r²SCAN gives trigonal Sr$_{3}$ZrTiRuO$_{9}$ [P3m1] (remark: doubtful: the cell and its end members may not have kept one structure) an enthalpy of mixing ΔH$_{mix}$ from the P$\bar{3}$m1 end members Sr$_{3}$Ti$_{2}$RuO$_{9}$ and Sr$_{3}$Zr$_{2}$RuO$_{9}$ of 1.354 meV atom⁻¹.